Computed values

W2Pt3Pd [Pmm2] by PBEsol -> average DOS within approximately ±0.4 eV of the Fermi level 0.518 states/eV per atom
Ti$_2$TaNbN$_4$ [I4/mmm] by PBEsol -> average DOS within approximately ±0.4 eV of the Fermi level 0.435 states/eV per atom
Cu$_{14}$AlSn [Amm2], neutral interstitial B ($\mathrm{B_{i}}$), 48-atom supercell by r2SCAN -> average DOS within approximately ±0.4 eV of the Fermi level 0.280 states/eV per atom
Ca$_2$PdCuP$_2$ [P-6m2] by HSE06 (remark: doubtful) -> average DOS within approximately ±0.4 eV of the Fermi level 0.177 states/eV per atom
RhNiZn2 [Fm-3m], neutral Rh vacancy, 32-atom cell by PBEsol -> average DOS within approximately ±0.4 eV of the Fermi level 0.390 states/eV per atom
Hf$_2$Zr$_5$NbN$_8$ [P2/m], substitutional Bi impurity at the Hf site ($\mathrm{Bi_{Hf}}$), site fraction 1/4 by r2SCAN -> average DOS within approximately ±0.4 eV of the Fermi level 0.295 states/eV per atom
B2 iron monosilicide, substitutional Re impurity at the Fe site ($\mathrm{Re_{Fe}}$), site fraction 1/16 by optB88-vdW -> average DOS within approximately ±0.4 eV of the Fermi level 0.273 states/eV per atom
RuCu$_4$Al$_5$ [Cm] by r²SCAN+SOC -> average DOS within approximately ±0.4 eV of the Fermi level 0.305 states/eV per atom
Ga$_2$Al$_2$N$_3$As [P1] by r2SCAN -> average DOS within approximately ±0.4 eV of the Fermi level 0.040 states/eV per atom
SrPtGa$_6$ [P4/mmm], neutral Pt-on-Ga antisite ($\mathrm{Pt_{Ga}}$) (5-fold site), 32-atom supercell by r²SCAN+D3(BJ)+SOC -> average DOS within approximately ±0.4 eV of the Fermi level 0.316 states/eV per atom
orthorhombic SrCuO$_2$, substitutional In impurity at the Sr site ($\mathrm{In_{Sr}}$), site fraction 1/8 by optB88-vdW -> average DOS within approximately ±0.4 eV of the Fermi level 0.233 states/eV per atom
NiTi [I4/mmm] by BEEF-vdW -> average DOS within approximately ±0.4 eV of the Fermi level 1.232 states/eV per atom, DOS spin polarization near E$_F$ 0.23 %, largest single-site spin moment (m$_{max}$) 0.670 Bohr magnetons